{"compound": "YRe₄Si₂", "space_group": "P4₂/mnm", "system": "(0 0 1)-oriented surface, 8.2 Å thick", "method": "DFT (PBEsol)", "DOS within ~0.2 eV of E_F [states/eV per atom]": 0.653}
{"compound": "CdHg₂STe₂", "space_group": "Cm", "system": "Zn dopant on a Cd site (ZnCd), site fraction 1/6", "method": "MACE-MPA-0 (machine-learned potential)", "ΔE_sub [eV]": -0.01}
{"compound": "Ti₂CO", "system": "film, in (110) orientation,, ~8 Å thick", "method": "hybrid DFT (HSE06)", "theoretical VBM–CBM gap [eV]": 0.00}
{"compound": "Ba3Mg3Au6ZnCd2", "space_group": "C2", "method": "SevenNet-l3i5 (machine-learned potential)", "E_f [eV/atom]": -0.59}
{"compound": "Hf2CoCu3Al2", "space_group": "P3m1", "system": "neutral Co vacancy, 32-atom cell, from the pure elements", "method": "hybrid DFT (HSE06)", "remark": "doubtful: it includes the strain energy of another functional's geometry", "E_form [eV]": 1.24}
{"compound": "In₃GaSe₄", "space_group": "Cm", "system": "2D form, thickness of 2 layers", "method": "r2SCAN+rVV10", "remark": "doubtful", "ionization potential [eV]": 5.76}
{"compound": "La₂Sc₃", "space_group": "R-3m", "system": "(11-20)-oriented surface, 3.4 Å thick", "method": "HSEsol", "remark": "doubtful: it includes the strain energy of another functional's geometry", "surface energy σ [J m-2]": 1.12}
{"compound": "δ-WN", "space_group": "P-6m2", "method": "optB88-vdW", "DOS within ~0.4 eV of E_F [states/eV per atom]": 0.527}